First-principles data

r2SCAN+rVV10 with HSE06 band edges run on monolayer In2Se3-oct stacked on monolayer WS2 (remark: this method failed a lab check: barrier for holes) finished: E_v(bottom layer) - E_v(top layer) = 0.915 eV
r2SCAN+rVV10 with HSE06 band edges run on monolayer Mo0.5W0.5Se2 stacked on monolayer WTe2 (remark: this method failed a lab check: barrier for holes) finished: E_v(bottom layer) - E_v(top layer) = 0.699 eV
r2SCAN+rVV10 with HSE06 band edges run on monolayer phosphorene stacked on monolayer MoSi2N4 (remark: this method failed a lab check: barrier for holes) finished: E_v(bottom layer) - E_v(top layer) = -0.610 eV
r2SCAN+rVV10 with HSE06 band edges run on monolayer PtSeTe stacked on monolayer PtTeS (remark: unreliable, as it has next to no gap; this method failed a lab check: barrier for holes) finished: E_v(bottom layer) - E_v(top layer) = -1.19 eV
r2SCAN+rVV10 with HSE06 band edges run on monolayer MgCl2 stacked on monolayer GeI2 (remark: this method failed a lab check: barrier for holes) finished: E_v(bottom layer) - E_v(top layer) = 2.99 eV
r2SCAN+rVV10 with HSE06 band edges run on monolayer GaGeTe stacked on monolayer MgAl2Se4 (remark: this method failed a lab check: barrier for holes) finished: E_v(bottom layer) - E_v(top layer) = -0.0477 eV
r2SCAN+rVV10 with HSE06 band edges run on ZrSSe on WTeS (remark: this method failed a lab check: barrier for holes) finished: E_v(bottom layer) - E_v(top layer) = 0.268 eV
r2SCAN+rVV10 with HSE06 band edges run on monolayer phosphorene stacked on monolayer GaSe (remark: this method failed a lab check: barrier for holes) finished: E_v(bottom layer) - E_v(top layer) = -0.997 eV
r2SCAN+rVV10 with HSE06 band edges run on monolayer BiOCl stacked on monolayer SiH (remark: this method failed a lab check: barrier for holes) finished: E_v(bottom layer) - E_v(top layer) = 2.63 eV
r2SCAN+rVV10 with HSE06 band edges run on monolayer GaS stacked on monolayer CdI2 (remark: this method failed a lab check: barrier for holes) finished: E_v(bottom layer) - E_v(top layer) = 0.157 eV
r2SCAN+rVV10 with HSE06 band edges run on monolayer MgAl2Se4 stacked on monolayer GaSe (remark: this method failed a lab check: barrier for holes) finished: E_v(bottom layer) - E_v(top layer) = -0.959 eV
r2SCAN+rVV10 with HSE06 band edges run on HfNI on PbBi2Te4 (remark: this method failed a lab check: barrier for holes) finished: E_v(bottom layer) - E_v(top layer) = -0.318 eV